1. amorphous In-Ga-Zn oxide (In:Ga:Zn = 4:1:1), In atom (bonded to 5 O at 2.04 to 2.36 Å), defect-free, quenched sample 3: HSE06 on r2SCAN geometries (remark: such values missed their lab check, which had only other elements; a learned potential made the glass) ¹¹⁵In C_Q -309 MHz
2. ZnInGaO4 in R3m, Cr on Zn's site: G0W0 from r2SCAN + r2SCAN relaxation energies (remark: less sure for a partly filled d or f shell; an unsure finite-size correction; the carriers may be the host's own; a charge may not be stable; the host's gap may be too narrow; not converged with the cell's size; not checked against measurements) (4+/3+) transition level above the valence band 0.51 eV
3. GaAs in F-43m, under a constant hydrostatic pressure of 8 GPa, in tension along [100], other stresses relaxed, stress and strain counted from the hydrostatic state: r2SCAN meta-GGA (remark: not checked against measurements; approximate; only a few wavevectors were tested) true stress at the onset of the first instability (elastic) 24.8 GPa, critical engineering tensile strain εc for the first lattice instability 25.0 %
4. solid Ti(C16H34N2O2)(OiPr)2 (C16H34N2O2 has SMILES CN(CCN(C)CC([O-])C(C)(C)C)CC([O-])C(C)(C)C), molecular crystal, space group P-1, 2 formula units per primitive cell: rev-vdW-DF2 mean Ti-O bond length 1.889 Å, mean Ti-N bond length 2.343 Å, shortest intermolecular d(H···H) 2.19 Å, shortest intermolecular C···H distance 2.78 Å, shortest intermolecular O···H distance 2.76 Å
5. gaseous GaMe(dmae), name: (2-dimethylaminoethoxo)(methyl)gallium: binary-encounter-Bethe (BEB) theory on Hartree-Fock orbitals with an ωB97M-V threshold (remark: not checked against measurements) total electron-impact ionization cross section Q_ion(50 eV) 18.1 Å², total electron-impact ionization cross section Q_ion(70 eV) 19.5 Å², total electron-impact ionization cross section Q_ion(100 eV) 19.2 Å², total electron-impact ionization cross section Q_ion(200 eV) 15.7 Å², total electron-impact ionization cross section Q_ion(500 eV) 9.50 Å², total electron-impact ionization cross section Q_ion(1000 eV) 5.87 Å²
6. 3C-SiC in F-43m, No. 216, strontium replacing silicon (Sr_Si), charge +2, 2 unpaired electrons, no free-carrier scattering: r2SCAN + T-matrix and Boltzmann transport (remark: this method missed its lab check on dopants that give free carriers; the defect's scattering is probably a little low; leaves out scattering by the defect's spin or reorientation; may not be converged in the phonon mesh; rough, as it's largely extrapolated to long waves) lattice part of the thermal conductivity at 300 K with 1 × 10²¹ defects per cm³ 52.6 W m-1 K-1
7. wurtzite GaN doped with 33.3% In on the cation sites, (0001) film at +3% biaxial strain, one quasi-random Ga32In16N48 cell: r2SCAN+rVV10 (remark: this method missed its lab check) ion-clamped dielectric constant perpendicular to c 6.51, ε∞,∥ 6.51
8. the reaction Ru(hfac)2(CO)2* + O* → Ru(CF3C(O)CC(CF3)O)(hfac)(CO)2* + OH* on Ru(0001), hfac: hexafluoroacetylacetonate: rev-vdW-DF2 (remark: this method puts whole depositions too far uphill) reaction energy with each species adsorbed separately -0.27 eV
9. gas-phase reaction HfCl3(hmds) → HfCl3 + hmds, hmds: bis(trimethylsilyl)amido: ωB97M(2)//PBE0-D3(BJ) (remark: not checked against measurements) BDE at 298 K 489.7 kJ/mol
10. an isolated pair of neutral Zn and Au atoms, lowest electronic state found, the interaction energy over the bare nuclei's repulsion: scalar-relativistic r2SCAN (remark: not checked against measurements) V(r)/[Z₁Z₂e²/(4πε₀r)] at a separation of 1.4 Å 0.00121, V(r)/[Z₁Z₂e²/(4πε₀r)] at a separation of 1.5 Å 0.000788, V(r)/[Z₁Z₂e²/(4πε₀r)] at a separation of 1.6 Å 0.000495, V(r)/[Z₁Z₂e²/(4πε₀r)] at a separation of 1.8 Å 0.000149, V(r)/[Z₁Z₂e²/(4πε₀r)] at a separation of 2 Å -1.19e-05, V(r)/[Z₁Z₂e²/(4πε₀r)] at a separation of 2.2 Å -7.81e-05
11. aq. H2O2 oxidation of In(OH)2(H2O)-AsH2 (In-As bond, InAs cluster model), 3 further explicit waters, etchant at 1 mol/L, multistep oxidation: r2SCAN-D4/SMD//B3LYP-D4 (remark: this method missed its lab check; B3LYP-D4 and ωB97M-V disagree, so the saddle may be misplaced; the metal has fewer neighbors than in many solids, so may react far more easily than its film; the metal may hold too few waters; ωB97M-V's barriers on metals are below measured ones) overall free-energy barrier ΔG‡ (25 °C, largest climb from the reactants or any earlier minimum) 73.9 kJ/mol, log10 k (Eyring, per bond, k in s⁻¹, 25 °C, 1 M etchant) -0.2
12. Cu2Cd Laves phase in P63/mmc, (10-10) top surface, current along [-12-10], single crystal with fully diffuse surfaces: r2SCAN + a Boltzmann size-effect model (remark: not checked against measurements; its bulk resistivity comes from a calculation that missed its lab check) electrical resistivity at T = 295 K for a square cross-section interconnect line with 5 nm width 18.5 μΩ cm, electrical resistivity at T = 295 K for a square cross-section interconnect line with 10 nm width 12.7 μΩ cm, electrical resistivity at T = 295 K for a square cross-section interconnect line with 20 nm width 9.63 μΩ cm
13. isolated neutral Cu–Pd atom pair, lowest electronic state found, relative to the separate atoms: scalar-relativistic ωB97M-V (remark: not checked against measurements) E_int at R = 2.2 Å -1.064 eV
14. α-quartz SiO2 in P3221, Os on Si's site, net spin 3 μB at charge -1 and 2 μB at charge -2, in a metastable form at charge -2: DD-r2SCAN (remark: such values missed their lab check) relaxation energy in charge state -1, from the equilibrium geometry of charge state -2 1.12 eV, Huang–Rhys factor S for relaxation in charge state -1 from the geometry of charge state -2 23, effective vibrational quantum ħΩ at charge -1 along the generalized coordinate Q between charge states -1 and -2 40 meV, relaxation energy in charge state -2, from the equilibrium geometry of charge state -1 1.05 eV, Huang–Rhys factor S for relaxation in charge state -2 from the geometry of charge state -1 22, effective vibrational quantum ħΩ at charge -2 along the generalized coordinate Q between charge states -1 and -2 38 meV
15. clean TiC(100), MoF6 adsorbed, 1.21 nm² cell: optB88-vdW//r2SCAN+rVV10 (remark: not checked against measurements) molecular adsorption energy (negative if bound) -2.64 eV
16. substitutional Ir at the Ni site 0.2 Å below the Al/Ni-terminated NiAl(110) surface: rev-vdW-DF2 height of Ir relative to the top atomic plane of the clean surface -0.14 Å, Ir displacement from the ideal lattice site 0.06 Å, nearest-neighbor Ir–Al distance 2.47 Å, nearest-neighbor Ir–Ni distance 2.88 Å, Bader charge of the iridium atom -2.79 e, greatest distance moved by a host atom 0.06 Å
17. amorphous In-Ga-Zn oxide (In:Ga:Zn = 4:2:3), O atom (bonded to 3 In and 1 Zn; 3.09 Å from the defect) at interstitial H (charge -1; as H on metal; nearest metals Zn at 1.6 Å, In at 2.1 Å, In at 2.9 Å, In at 3.0 Å and In at 3.1 Å): HSE06 on r2SCAN geometries (remark: such values missed their lab check; a learned potential made the glass; usually not the lowest form at this charge) ¹⁷O quadrupolar coupling constant C_Q -1.87 MHz
18. a-Ga-Zn-O (cation ratio Ga:Zn = 1:1), Ga atom (bonded to 4 O; 2.57 Å from the defect) at an O vacancy holding two H (charge +2; as one H on metal and a hydroxyl; the missing O was bonded to 2 Ga and 1 Zn; nearest metals Ga at 1.7 Å, Ga at 2.1 Å, Zn at 2.2 Å, Zn at 3.3 Å and Zn at 3.5 Å): r2SCAN meta-GGA (remark: such values missed their lab check; a learned potential made the glass) ⁷¹Ga C_Q -16.3 MHz, EFG asymmetry parameter η 0.54
19. interstitial Li impurity in carbon-doped silicon oxide (SiCOH) with 2 CH3 per 3 Si, Fermi level at mid-gap: DD-PBE0 on r2SCAN geometries (remark: not checked against measurements; the glass is a bond-switching model) preferred charge state 1 e
20. clean TiN(100), reaction BH3 → BH2* + H* (dissociative adsorption), 1.16 nm² cell: RPBE//r2SCAN+rVV10 (remark: not checked against measurements) energy change on going from the separated reactants to the product -0.52 eV
21. C_i near the SiO2/4H-SiC interface on the polar c-plane faces, 0.6 Å into the amorphous SiO2 from interface 2, the C face, (000-1), of 4H-SiC against SiO2, bonded to 1 C + 2 O at charge +2, bonded to 1 C + 1 H + 1 O + 1 Si at charge -2: HISS (remark: one site in one model; a metastable level in HSE06; includes a wider rearrangement of the stack; the same calculation in HSE06 missed its lab check) Et − Ev (+2/+1), 4H-SiC 1.35 eV, Et − Ev (+1/0), 4H-SiC 0.07 eV
22. atomic B on the Si-terminated tetragonal MoSi2(112) surface, 1.2 B atoms/nm², most stable site: r2SCAN+rVV10 on rescaled rev-vdW-DF2 geometries (remark: the same calculation in rev-vdW-DF2 missed its lab check on pure metals) E_ads(B) vs. BH3(g) − 3/2 H2(g) (exothermic if < 0) 0.17 eV
23. B4 Ga0.75Sc0.25N with 2.08% cation deficiency and 2.08% nitrogen deficiency in the form of charge-compensating vacancies, stress-free, one quasi-random Ga35Sc12N47 cell: r2SCAN+rVV10 volume per cation 24.13 Å^3, lattice constant ratio (c/a) 1.592, average internal parameter u 0.3895
24. gas-phase reaction ScCp2(OtBu) → ScCp2 + OtBu: ωB97M(2)//PBE0-D3(BJ) (remark: not checked against measurements) BDE at 298 K 461.0 kJ/mol